Computed values

## Mn2Ni3Ge (R-3m), neutral O interstitial, 24-atom cell
r²SCAN results
mean density of states in a window of roughly ±0.4 eV centred on EF: 0.490 states/eV per atom
spin polarization near EF: -10.78 %
total spin moment ms of the cell: 35.44 μ_B
largest local spin magnetic moment μ_spin: 4.001 μ_B

## ZrIrSn (P-62c, #190)
r2SCAN+SOC results
mean density of states in a window of roughly ±0.4 eV centred on EF: 0.323 states/eV per atom

## niobium monoboride (Fm-3m, #225)
MS-PBEl results
mean density of states in a window of roughly ±0.4 eV centred on EF: 0.216 states/eV per atom

## HfFe₅ (F-43m, #216), Zr_Hf, 1 in every 4 substituted
WC results
mean density of states in a window of roughly ±0.4 eV centred on EF: 0.984 states/eV per atom
spin polarization near EF: -26.19 %
total spin moment ms of the cell: 39 μ_B
largest local spin magnetic moment μ_spin: 2.735 μ_B

## Au5Sb3 (Pmm2)
r²SCAN results
remark: doubtful
mean density of states in a window of roughly ±0.4 eV centred on EF: 0.329 states/eV per atom

## Ca₄Cu₃Al (Pmm2, #25), Pt_Cu (site 1 of 3), 1 in every 12 substituted
rev-vdW-DF2 results
mean density of states in a window of roughly ±0.4 eV centred on EF: 0.641 states/eV per atom

## Zr₆PtPd (Pm-3, #200), Ti_Zr, 1 in every 24 substituted
HSE results
mean density of states in a window of roughly ±0.4 eV centred on EF: 0.811 states/eV per atom

## Mn₅Fe₇Co₂Ge₂ (Pm, #6)
HISS results
mean density of states in a window of roughly ±0.4 eV centred on EF: 0.207 states/eV per atom
spin polarization near EF: 1.26 %
largest local spin magnetic moment μ_spin: 3.988 μ_B